{"formula": "HgTi3", "sg": "Pm-3n", "case": "same cell size and shape as Ti3Ir", "xc": "DFT (PBEsol)", "D(E) averaged from about 0.2 eV below to about 0.2 eV above EF [states/eV per atom]": 0.745}
{"formula": "Sn2TiSe6", "sg": "R-3", "case": "(0001) in-plane biaxial strain of -1.5%", "xc": "PBE+D3(BJ)", "D(E) averaged from about 0.2 eV below to about 0.2 eV above EF [states/eV per atom]": 0.405, "strain energy per atom [meV/atom]": 3.211, "mean in-plane stress σ∥ (positive = tensile) [GPa]": -1.496}